Simulation summary

## amorphous indium zinc oxide with an atomic In:Zn ratio of 1:3, O atom (bonded to 1 In and 3 Zn at 1.98 to 2.20 Å) (the lower in coupling of 2 such), defect-free, quenched sample 7
r2SCAN results
remark: such values missed their lab check; a learned potential made the glass
¹⁷O quadrupolar coupling constant C_Q: -1.70 MHz
η (EFG): 0.48

## amorphous indium zinc oxide with an atomic In:Zn ratio of 1:5, O atom (bonded to 4 Zn; 3.81 Å from the defect) at an O vacancy holding two H (charge 0; as two H on metals; the missing O was bonded to 2 In and 2 Zn; nearest metals Zn at 1.9 Å, In at 2.2 Å, In at 2.5 Å, Zn at 2.7 Å and Zn at 3.6 Å)
LAK on r2SCAN geometries results
remark: such values missed their lab check; a learned potential made the glass
¹⁷O quadrupolar coupling constant C_Q: 2.51 MHz

## amorphous indium zinc oxide with an atomic In:Zn ratio of 5:1, O atom (bonded to 4 In at 2.16 to 2.29 Å), defect-free, quenched sample 4
r2SCAN results
remark: such values missed their lab check; a learned potential made the glass
¹⁷O quadrupolar coupling constant C_Q: 2.35 MHz
η (EFG): 0.50

## amorphous indium zinc oxide with an atomic In:Zn ratio of 2:1, O atom (bonded to 3 In and 1 Zn; 3.73 Å from the defect) at an O vacancy holding one H (charge +1; as H on metal; the missing O was bonded to 4 In; nearest metals In at 1.9 Å, In at 2.4 Å, In at 2.4 Å, In at 2.8 Å and Zn at 3.5 Å)
r2SCAN results
remark: such values missed their lab check; a learned potential made the glass
¹⁷O quadrupolar coupling constant C_Q: -1.83 MHz
η (EFG): 0.87

## amorphous gallium zinc oxide with an atomic Ga:Zn ratio of 1:5, O atom (bonded to 5 Zn; to 4 Zn without the defect; 3.26 Å from the defect) at an O vacancy (charge 0; the missing O was bonded to 1 Ga and 3 Zn; nearest metals Zn at 1.5 Å, Zn at 1.6 Å, Zn at 1.6 Å, Ga at 2.6 Å and Zn at 3.2 Å)
LAK on r2SCAN geometries results
remark: such values missed their lab check; a learned potential made the glass
¹⁷O quadrupolar coupling constant C_Q: 1.47 MHz

## amorphous indium zinc oxide with an atomic In:Zn ratio of 1:2, O atom (bonded to 1 In and 3 Zn; 3.31 Å from the defect) at an O vacancy with one H 2.9 Å away (charge -1; as H on metal; the missing O was bonded to 1 In and 3 Zn; the metals nearest to the vacant site are Zn at 1.5 Å, Zn at 1.6 Å, Zn at 1.9 Å, In at 2.7 Å and In at 2.9 Å)
r2SCAN results
remark: such values missed their lab check; a learned potential made the glass; metals trap two of the electrons, and in HSE06 such forms are almost never as stable as charge +1
¹⁷O quadrupolar coupling constant C_Q: -1.75 MHz
η (EFG): 0.36

## amorphous indium zinc oxide with an atomic In:Zn ratio of 1:1, O atom (bonded to 3 In and 1 Zn; 2.98 Å from the defect) at interstitial H (charge -1; as H on metal; nearest metals Zn at 1.6 Å, In at 2.0 Å, In at 2.7 Å, Zn at 2.7 Å and Zn at 2.8 Å)
HSE06 on r2SCAN geometries results
remark: such values missed their lab check; a learned potential made the glass; usually not the lowest form at this charge; includes a lasting rearrangement of the glass
¹⁷O quadrupolar coupling constant C_Q: -2.33 MHz

## amorphous In-Ga-Zn oxide (In:Ga:Zn = 4:1:1), O atom (bonded to 3 In at 2.08 Å), defect-free, quenched sample 7
r2SCAN results
remark: such values missed their lab check; a learned potential made the glass
¹⁷O quadrupolar coupling constant C_Q: 5.64 MHz
η (EFG): 0.13

## amorphous Ga-Zn oxide (Ga:Zn = 1:1), O atom (bonded to 2 Ga and 1 Zn; 3.37 Å from the defect) at an O vacancy holding one H (charge +1; as H on metal; the missing O was bonded to 1 Ga and 3 Zn; nearest metals Zn at 1.9 Å, Zn at 1.9 Å, Ga at 2.0 Å, Zn at 2.4 Å and Zn at 3.7 Å)
r2SCAN results
remark: such values missed their lab check; a learned potential made the glass
¹⁷O quadrupolar coupling constant C_Q: 4.89 MHz
η (EFG): 0.53

## amorphous InGaZnO_x (In/Ga/Zn molar ratio 2/1/2), O atom (bonded to 1 In, 1 Ga and 1 Zn; to 1 In, 1 Ga and 2 Zn without the defect; 2.80 Å from the defect) at an O vacancy (charge +2; the missing O was bonded to 2 In, 1 Ga and 1 Zn; nearest metals Ga at 2.1 Å, Zn at 2.4 Å, In at 2.4 Å, In at 2.7 Å and Ga at 3.0 Å)
LAK on r2SCAN geometries results
remark: such values missed their lab check; a learned potential made the glass; includes a lasting rearrangement of the glass
¹⁷O quadrupolar coupling constant C_Q: 3.60 MHz

## amorphous In2O3, O atom (bonded to 4 In; 3.82 Å from the defect) at interstitial H (charge -1; as a hydroxyl; nearest metals In at 2.6 Å, In at 2.7 Å, In at 2.7 Å, In at 2.9 Å and In at 2.9 Å)
HSE06 on r2SCAN geometries results
remark: such values missed their lab check; a learned potential made the glass; metals trap two of the electrons, and in HSE06 such forms are almost never as stable as charge +1; includes a lasting rearrangement of the glass
¹⁷O quadrupolar coupling constant C_Q: -1.43 MHz

## amorphous InGaZnO_x (In/Ga/Zn molar ratio 2/1/3), O atom (bonded to 4 In; 3.02 Å from the defect) at interstitial H (charge -1; as a hydroxyl; nearest metals Zn at 2.5 Å, Zn at 2.6 Å, Zn at 2.6 Å, Ga at 2.7 Å and In at 2.7 Å)
LAK on r2SCAN geometries results
remark: such values missed their lab check; a learned potential made the glass; it may ionize in a larger cell; metals trap two of the electrons, and in HSE06 such forms are almost never as stable as charge +1; the sign means little, as η is near 1
¹⁷O quadrupolar coupling constant C_Q: -1.70 MHz

## amorphous InGaZnO_x (In/Ga/Zn molar ratio 3/2/1), O atom (bonded to 2 In and 2 Zn; 3.38 Å from the defect) at interstitial H (charge -1; as H on metal; nearest metals Ga at 1.6 Å, Ga at 2.9 Å, In at 3.0 Å, Zn at 3.5 Å and Ga at 3.5 Å)
r2SCAN results
remark: such values missed their lab check; a learned potential made the glass; usually not the lowest form at this charge
¹⁷O quadrupolar coupling constant C_Q: 2.81 MHz
η (EFG): 0.45

## amorphous gallium zinc oxide with an atomic Ga:Zn ratio of 5:1, O atom (bonded to 3 Ga; 3.97 Å from the defect) at two interstitial H from a split H2 (charge 0; as one H on metal and a hydroxyl; the metals nearest to either H are Ga at 1.6 Å, Ga at 2.4 Å, Ga at 2.5 Å, Zn at 2.8 Å and Ga at 3.0 Å)
HSE06 on r2SCAN geometries results
remark: such values missed their lab check; a learned potential made the glass
¹⁷O quadrupolar coupling constant C_Q: 5.43 MHz

## amorphous InGaZnO_x (In/Ga/Zn molar ratio 5/1/6), O atom (bonded to 2 In, 1 Ga and 1 Zn at 1.88 to 2.25 Å), defect-free, quenched sample 6
HSE06 on r2SCAN geometries results
remark: such values missed their lab check; a learned potential made the glass; the sign means little, as η is near 1
¹⁷O quadrupolar coupling constant C_Q: 1.85 MHz

## Ga2O3 in the amorphous phase, O atom (bonded to 3 Ga; 2.41 Å from the defect) at an O vacancy holding one H (charge -1; as H on metal; the missing O was bonded to 3 Ga; nearest metals Ga at 1.5 Å, Ga at 1.7 Å, Ga at 2.0 Å, Ga at 3.1 Å and Ga at 3.3 Å)
LAK on r2SCAN geometries results
remark: such values missed their lab check; a learned potential made the glass; metals trap two of the electrons; the sign means little, as η is near 1
¹⁷O quadrupolar coupling constant C_Q: 3.91 MHz